{"formula": "ScInSe2", "sg": "P63/mmc", "xc": "r2SCAN", "volume per atom [Å^3/atom]": 25.4}
{"formula": "Y-Zr-Cu-Ga compound YZrCu2Ga2", "sg": "#187", "xc": "r2SCAN+D3(BJ)+SOC", "average DOS within approximately ±0.2 eV of the Fermi level [states/eV per atom]": 0.749}
{"formula": "PuCl3", "sg": "P63/m", "case": "+3% biaxial strain in the (0001) plane", "xc": "BLYP+U", "highest spin moment of any atom [Bohr magnetons]": 5.122}
{"formula": "hafnium titanium tin carbide (HfTiSn2C4)", "sg": "#156", "xc": "AM05", "hole effective mass mh* harmonically averaged over directions [mₑ]": 0.508}
{"formula": "ZnCd2SeTe2", "sg": "#156", "xc": "WC", "calculated Eg [eV]": 0.31}
{"formula": "Ti2Sn", "sg": "P63/mmc", "case": "at 4 GPa", "xc": "r2SCAN", "lowest optical phonon frequency at Γ (imaginary shown as negative) [cm^-1]": 78.79}
{"formula": "NiZrF6", "sg": "R-3", "xc": "HSE06", "enthalpy of formation [eV atom⁻¹]": -3.40}
{"formula": "Co2Pt8ZnCd", "sg": "I4/mmm", "xc": "AM05", "remark": "doubtful: it includes the strain energy of another functional's geometry", "formation energy referenced to the P4/mmm phases of CoPt4Zn and CoPt4Cd [meV per atom]": 14.08}
{"formula": "alpha-CF4", "sg": "C2/c", "case": "at 4 GPa", "xc": "HSE06+D3", "calculated Eg [eV]": 12.58}
{"formula": "In3BN2P2", "sg": "Pm", "case": "on the lattice of Ga3BN2P2", "xc": "r2SCAN", "average DOS within approximately ±0.2 eV of the Fermi level [states/eV per atom]": 0.045}
{"formula": "TiAuAl", "sg": "F-43m", "xc": "OFR2", "hole effective mass mh* harmonically averaged over directions [mₑ]": 1.737}
{"formula": "AlIn3P3Sb", "sg": "#8", "case": "on the lattice of Ga3AlP3Sb", "xc": "HSE06", "calculated smallest direct gap [eV]": 1.283}
{"formula": "Al2SSe2", "sg": "Cc", "case": "+1% biaxial strain in the (010) plane", "xc": "PBEsol", "static relative permittivity": 9.4}
{"formula": "Zr3SeS2", "sg": "#155", "xc": "r2SCAN+D3(BJ)-ATM", "volume per atom [Å^3/atom]": 18.5}
{"formula": "Sc2AlHg", "sg": "Fm-3m", "xc": "PBEsol", "lowest optical phonon frequency at Γ (imaginary shown as negative) [cm^-1]": 111.0}
{"formula": "titanium molybdenum silicide (TiMo3Si2)", "sg": "#42", "xc": "vdW-DF3-opt1", "enthalpy of formation [eV atom⁻¹]": -0.42}
{"formula": "Ba2AlTaO6 (barium aluminum tantalate)", "sg": "#225", "xc": "HSE06", "lowest optical phonon frequency at Γ (imaginary shown as negative) [cm^-1]": 138.2}
{"formula": "HfPtGa", "sg": "P-6m2", "xc": "MS2", "volume per atom [Å^3/atom]": 16.5}
{"formula": "YAlO3 (yttrium orthoaluminate)", "sg": "#74", "case": "-3% uniaxial strain along [100]", "xc": "DD-r2SCANH+SOC", "calculated Eg [eV]": 7.21}
{"formula": "Ag5Al", "sg": "P-62m", "xc": "PBEsol", "room-temperature resistivity [uOhm cm]": 4.9}
{"formula": "lanthanum palladium lead silicide (LaPdPb2Si)", "sg": "#107", "xc": "HSE06", "average DOS within approximately ±0.2 eV of the Fermi level [states/eV per atom]": 0.247}
{"formula": "vanadium iron aluminum germanide (VFe4AlGe2)", "sg": "#166", "case": "on the lattice of VFe4AlSi2", "xc": "r2SCAN", "remark": "without LO-TO splitting", "ω_max(Γ) [cm^-1]": 398}
{"formula": "Ba2Al2O5", "sg": "C2/m", "xc": "AM05", "remark": "doubtful", "hole effective mass mh* harmonically averaged over directions [mₑ]": 2.823}
{"formula": "MAX-phase V2CGe", "xc": "r2SCAN", "average DOS within approximately ±0.2 eV of the Fermi level [states/eV per atom]": 0.610}
{"formula": "Ta3ZrSiGe3Te4", "sg": "#8", "xc": "rVV10", "volume per atom [Å^3/atom]": 23.0}
{"formula": "La2SeF2Cl2", "sg": "R-3m", "case": "-2.4% uniaxial strain along [1-100]", "xc": "HSE06+D3(BJ)", "remark": "without LO-TO splitting", "ω_max(Γ) [cm^-1]": 353}
{"formula": "GaPSe4", "sg": "#112", "case": "at 0.5 GPa", "xc": "PET-OMat-S+D3(BJ) (machine-learned potential)", "lowest optical phonon frequency at Γ (imaginary shown as negative) [cm^-1]": 57.86}
{"formula": "InSbO3", "sg": "#160", "xc": "r2SCAN", "calculated Eg [eV]": 3.44}
{"formula": "Fe-Co-Ni compound Fe3CoNi2", "sg": "#47", "xc": "PBEsol", "total magnetic moment per atom [μB per atom]": 1.70}
{"formula": "Nb2TiMo4", "sg": "R3m", "xc": "SevenNet-l3i5 (machine-learned potential)", "elastic constant C44 [GPa]": 39.36, "VRH Poisson's ratio": 0.416, "isotropic aggregate VP [km s⁻¹]": 5.408, "transverse wave speed cT in a polycrystalline solid [km s⁻¹]": 2.055, "Debye temperature derived from elastic moduli [K]": 272.4}
{"formula": "hafnium tantalum niobium nitride (Hf2TaNbN4)", "sg": "#156", "xc": "r2SCAN", "room-temperature resistivity [uOhm cm]": 64.1}
{"formula": "Pd-Cu-Zn compound Pd2CuZn6", "sg": "#189", "xc": "r2SCAN", "enthalpy of formation [eV atom⁻¹]": -0.27}